{"compound": "Mo self-adatom on Mo(110) with 25 at.% Pt in the outermost layer", "method": "DFT (PBEsol)", "remark": "the same calculation in r2SCAN+rVV10 missed its lab check on metal adatoms; the added element's arrangement is assumed", "atomic adsorption energy with respect to the isolated atom (negative means binding) [eV]": -6.067}
{"compound": "single Ru adatom on 1 ML pseudomorphic Pd/Cu(100)", "method": "DFT (PBEsol)", "remark": "the same calculation in r2SCAN+rVV10 missed its lab check on metal adatoms; the adatom is metastable, as it's lower once it enters or rearranges the surface; the adatom is partly embedded, or the surface buckles under it; the added element's arrangement is assumed", "atomic adsorption energy with respect to the isolated atom (negative means binding) [eV]": -4.864}